{"compound": "Li2CdSTe", "space_group": "P3m1", "system": "+3% biaxial strain in the (0001) plane", "method": "PET-OMat-S (machine-learned potential)", "energy relative to the unstrained cell [meV/atom]": 7.928, "mean in-plane stress, positive in tension [GPa]": 1.786}
{"compound": "Ba2AgAu4Sb3", "space_group": "No. 115", "system": "ε = +2.25% along [110], all other strain components zero", "method": "MACE-MPA-0 (machine-learned potential)", "energy relative to the unstrained cell [meV/atom]": 2.506, "uniaxial stress, positive in tension [GPa]": 1.308}
{"compound": "Ba4Hf3O10", "space_group": "I4/mmm", "system": "-1% uniaxial strain along [001]", "method": "r²SCAN", "energy relative to the unstrained cell [meV/atom]": 1.254, "uniaxial stress, positive in tension [GPa]": -2.386}
{"compound": "La2Ni3", "space_group": "Cmce", "system": "+2% uniaxial strain along [001]", "method": "MACE-MPA-0 (machine-learned potential)", "energy relative to the unstrained cell [meV/atom]": 0.887, "uniaxial stress, positive in tension [GPa]": 0.759}
{"compound": "FeCoPtNi", "space_group": "No. 47", "system": "ε = +1.5% along [010], all other strain components zero", "method": "EAM (force field)", "energy relative to the unstrained cell [meV/atom]": 1.760, "uniaxial stress, positive in tension [GPa]": 3.173}
{"compound": "h-zirconium ruthenium phosphide", "system": "biaxially strained by -0.5% in the (11-20) plane", "method": "r²SCAN", "energy relative to the unstrained cell [meV/atom]": 0.893, "mean in-plane stress, positive in tension [GPa]": -1.886}
{"compound": "C6H3I2NSe3", "space_group": "P-1", "system": "+3% uniaxial strain along [010], other dimensions held", "method": "rVV10", "energy relative to the unstrained cell [meV/atom]": 0.949, "uniaxial stress, positive in tension [GPa]": 0.530}
{"compound": "Cr3Co", "space_group": "Pm-3n", "system": "+0.8% uniaxial strain along [001]", "method": "PET-OMat-S (machine-learned potential)", "energy relative to the unstrained cell [meV/atom]": 0.765, "uniaxial stress, positive in tension [GPa]": 2.726}
{"compound": "SnPt2S2Se4", "space_group": "No. 156", "system": "+0.75% uniaxial deformation along [0001]", "method": "r2SCAN+D3(BJ)", "energy relative to the unstrained cell [meV/atom]": 0.028, "uniaxial stress, positive in tension [GPa]": 0.180, "density of states within about 0.2 eV of the Fermi level [states/eV per atom]": 0.092}
{"compound": "Ga4NAs3", "space_group": "No. 8", "system": "shear strain of +1.5% between the [010] and [100] directions", "method": "MACE-MPA-0 (machine-learned potential)", "energy relative to the unstrained cell [meV/atom]": 0.352, "shear stress [GPa]": 0.370}
{"compound": "SrCu4Sn2", "space_group": "I4/mcm", "system": "+1.2% biaxial strain in the (001) plane", "method": "HSE", "remark": "doubtful", "energy relative to the unstrained cell [meV/atom]": 2.466}
{"compound": "Sr3CaSe4", "space_group": "No. 221", "system": "shear strain of +2.25% between the [110] and [001] directions", "method": "CHGNet 0.3.0 (machine-learned potential)", "energy relative to the unstrained cell [meV/atom]": 0.425, "shear stress [GPa]": 0.198}
{"compound": "ZnO", "space_group": "F-43m", "system": "+3.38% shear strain between [110] and [001]", "method": "GGA-PBEsol", "energy relative to the unstrained cell [meV/atom]": 2.704, "shear stress [GPa]": 2.164}
{"compound": "yttrium disilicate", "space_group": "No. 227", "system": "+1% uniaxial deformation along [110]", "method": "PET-MAD-S 1.6 (machine-learned potential)", "energy relative to the unstrained cell [meV/atom]": 1.140, "uniaxial stress, positive in tension [GPa]": 3.518}
{"compound": "Au6CuAl2", "space_group": "No. 12", "system": "biaxially strained by +2.4% in the (001) plane", "method": "MACE-MPA-0 (machine-learned potential)", "energy relative to the unstrained cell [meV/atom]": 5.291, "mean in-plane stress, positive in tension [GPa]": 2.090}
{"compound": "Ti2SiGe", "space_group": "No. 12", "system": "biaxially strained by +1% in the (100) plane", "method": "PET-OMat-S (machine-learned potential)", "energy relative to the unstrained cell [meV/atom]": 1.241, "mean in-plane stress, positive in tension [GPa]": 1.203}
{"compound": "RuAl2", "space_group": "No. 139", "system": "biaxially strained by -1.5% in the (100) plane", "method": "HSE", "energy relative to the unstrained cell [meV/atom]": 7.259, "mean in-plane stress, positive in tension [GPa]": -5.773}
{"compound": "Zr2PdCu", "space_group": "No. 123", "system": "+2% uniaxial deformation along [110]", "method": "PET-OMAD-S (machine-learned potential)", "remark": "doubtful: it relaxed to a cell whose proportions differ from the given one's by over 8%", "energy relative to the unstrained cell [meV/atom]": 1.610, "uniaxial stress, positive in tension [GPa]": 1.652}
{"compound": "Li2ZnTi3O8", "space_group": "No. 198", "system": "biaxially strained by -1.6% in the (001) plane", "method": "PET-MAD-S 1.6 (machine-learned potential)", "energy relative to the unstrained cell [meV/atom]": 2.986, "mean in-plane stress, positive in tension [GPa]": -2.989}
{"compound": "chalcopyrite CuBS2", "system": "biaxially strained by -0.8% in the (100) plane", "method": "r²SCAN", "energy relative to the unstrained cell [meV/atom]": 1.131, "mean in-plane stress, positive in tension [GPa]": -1.528}
{"compound": "YCo", "space_group": "No. 63", "system": "-2% uniaxial deformation along [100]", "method": "PET-OMAD-S (machine-learned potential)", "energy relative to the unstrained cell [meV/atom]": 1.091, "uniaxial stress, positive in tension [GPa]": -0.700}
{"compound": "Ag6GeSO8", "space_group": "I41/amd", "system": "+1% biaxial strain in the (001) plane, other dimensions held", "method": "r²SCAN", "energy relative to the unstrained cell [meV/atom]": 0.976, "mean in-plane stress, positive in tension [GPa]": 1.585}
{"compound": "Ti3Pd2PtIn3", "space_group": "No. 189", "system": "ε = +3.6% along [0001], all other strain components zero", "method": "HISS", "remark": "doubtful", "energy relative to the unstrained cell [meV/atom]": 9.410, "uniaxial stress, positive in tension [GPa]": 4.280}
{"compound": "α-Fe2O3", "space_group": "R-3c", "system": "+2.25% shear strain between [11-20] and [0001]", "method": "rigid-ion Morse (force field)", "energy relative to the unstrained cell [meV/atom]": 1.822, "shear stress [GPa]": 2.726}
{"compound": "HfZrMo4O16", "space_group": "No. 6", "system": "biaxially strained by -0.8% in the (001) plane", "method": "PET-OMAD-S (machine-learned potential)", "energy relative to the unstrained cell [meV/atom]": 0.821, "mean in-plane stress, positive in tension [GPa]": -0.927}
{"compound": "Cr2B", "space_group": "I4/mcm", "system": "+2% uniaxial strain along [001], other dimensions held", "method": "SevenNet-0 (machine-learned potential)", "energy relative to the unstrained cell [meV/atom]": 4.544, "uniaxial stress, positive in tension [GPa]": 7.473}
{"compound": "Ga3In4As4Sb3", "space_group": "No. 160", "system": "+2% biaxial strain parallel to (0001), zero out-of-plane strain", "method": "GGA-PBEsol", "energy relative to the unstrained cell [meV/atom]": 8.642, "mean in-plane stress, positive in tension [GPa]": 2.394}
{"compound": "VNbWRu3", "space_group": "No. 99", "system": "biaxially strained by +1.6% in the (001) plane", "method": "PET-MAD-S 1.6 (machine-learned potential)", "energy relative to the unstrained cell [meV/atom]": 8.088, "mean in-plane stress, positive in tension [GPa]": 5.184}
{"compound": "Mg7Se5Te2", "space_group": "No. 160", "system": "+1% uniaxial deformation along [11-20]", "method": "PET-OMat-S (machine-learned potential)", "energy relative to the unstrained cell [meV/atom]": 0.368, "uniaxial stress, positive in tension [GPa]": 0.404}
{"compound": "Ta2WGe2", "space_group": "No. 127", "system": "biaxially strained by +3% in the (001) plane", "method": "PET-OMAD-S (machine-learned potential)", "energy relative to the unstrained cell [meV/atom]": 22.65, "mean in-plane stress, positive in tension [GPa]": 7.158}
{"compound": "RbKMoCl4Br2", "space_group": "No. 5", "system": "ε = +2.4% along [001], all other strain components zero", "method": "MACE-MPA-0 (machine-learned potential)", "energy relative to the unstrained cell [meV/atom]": 0.911, "uniaxial stress, positive in tension [GPa]": 0.352}
{"compound": "Hf2GeSiO8", "space_group": "No. 82", "system": "biaxially strained by +0.5% in the (001) plane", "method": "GGA-PBEsol", "energy relative to the unstrained cell [meV/atom]": 0.693, "mean in-plane stress, positive in tension [GPa]": 2.533}